Simulation summary

Q: What does DFT-LDA give for a (11-20)-oriented surface of trigonal ordered Sn₀.₂₅Si₀.₇₅C (space group P3m1) (4.8 Å film) (remark: doubtful: it includes the strain energy of another functional's geometry)?
A: The E_surf is 2.6 J/m^2.

Q: What does SCC-DFTB (tight binding) give for a (0001)-oriented surface of hcp metallic silver (9.6 Å film)?
A: The E_surf is 1.1 J/m^2.
Experiment gives Ag (Fm-3m) a mean surface energy of 1.14 J/m².

Task: estimate the GGA-PBEsol result for a (100)-oriented surface of orthorhombic CoNiSi₄ (space group Pmmn) (7.5 Å film).
Answer: E_surf 1.8 J/m^2

Q: What does revPBE give for a (110)-oriented surface of zinc-blende gallium monophosphide (space group F-43m) (17.5 Å film)?
A: The E_surf is 0.6 J/m^2.
Experiment gives the (110) surface of GaP (F-43m) a surface energy of 0.94 J/m² ((110) face, fracture energy, fracture experiments).

Task: estimate the GGA-PBEsol result for a (101)-oriented surface of tetragonal BeTa₂ (space group I4/mcm) (5.7 Å film).
Answer: E_surf 3.1 J/m^2

Q: What does DFT-LDA give for a (11-20)-oriented surface of 211 MAX phase Zr₂AlC (6.5 Å film)?
A: The E_surf is 2.2 J/m^2.

Q: What does RPBE give for a (001)-oriented surface of tetragonal γ-lithium aluminium oxide (14.1 Å film) (remark: doubtful: it includes the strain energy of another functional's geometry)?
A: The E_surf is 1.7 J/m^2.

Q: What does GGA-PBEsol give for the (001) surface of rock-salt HfC (space group Fm-3m) (11.5 Å film)?
A: The E_surf is 2.0 J/m^2.
In the lab, HfC (phase not stated) shows a mean surface energy of 2.13 J/m² (1723 K, multiphase equilibrium).

Q: What does PET-MAD-S 1.6 (machine-learned potential) give for the (10-10) surface of wurtzite InN (space group P63mc) (9.3 Å film)?
A: The E_surf is 1.4 J/m^2.

Q: What does GGA-PBE give for a (100)-oriented surface of monoclinic TaWSi₄ (space group C2/m) (12.0 Å film)?
A: The E_surf is 2.2 J/m^2.

Task: estimate the RPBE result for a (111)-oriented surface of cubic palladium (space group Fm-3m) (20.1 Å film) (remark: doubtful: it includes the strain energy of another functional's geometry).
Answer: E_surf 1.1 J/m^2
In the lab, Pd (fcc, Fm-3m) shows a mean surface energy of 2.1 J/m².

Task: estimate the vdW-DF-C09 result for a (10-10)-oriented surface of hcp iridium (11.8 Å film).
Answer: E_surf 3.4 J/m^2

Q: What does GGA-PBE give for a (010)-oriented surface of orthorhombic PtCuSn₂ (space group Pnnm) (14.1 Å film) (remark: doubtful: it includes the strain energy of another functional's geometry)?
A: The E_surf is 0.9 J/m^2.

Q: What does GGA-PBE give for the (001) surface of pyrite-type SiP2 (space group Pa-3) (8.5 Å film) (remark: doubtful: it includes the strain energy of another functional's geometry)?
A: The E_surf is 0.5 J/m^2.

Task: estimate the SevenNet-0 (machine-learned potential) result for a (010)-oriented surface of orthorhombic NbWSi₄ (space group Cmmm) (4.0 Å film).
Answer: E_surf 1.5 J/m^2

Q: What does GGA-PBEsol give for a (11-20)-oriented surface of trigonal TiWC (space group P3m1) (7.5 Å film)?
A: The E_surf is 3.6 J/m^2.